Calculated properties

With r2SCAN-D4/SMD//B3LYP-D4, we obtain for Si-C cleavage by F⁻(aq) in Si(OH)3-C(SiH3)3 (cluster model for SiC or SiCO) (associative pathway, 3 additional explicit waters, etchant concentration 1 mol/L) (remark: this method missed its lab check; the change with temperature is unreliable) a log10(k_Eyring/s⁻¹) per bond at 80 °C with 1 mol/L etchant of 1.4.

Calculations on oxidation by aqueous ClO⁻ of the Si–H bond in silicon modeled as a SiH(SiH3)2–H cluster (multistep oxidation in 1 M etchant with 3 extra explicit solvent waters) with ωB97M-V/C-PCM//B3LYP-D4 (remark: this method missed its lab check; the change with temperature is unreliable) yield a log10(k_Eyring/s⁻¹) per bond at 80 °C with 1 mol/L etchant of -2.4.